Calculated properties

[DFT-LDA] Sb6Se6TeS2 (Cm) (remark: doubtful: it includes the strain energy of another functional's geometry): excess enthalpy over a mechanical mixture of R3m Sb2Se2Te and R3m Sb2Se2S = 14.73 meV per atom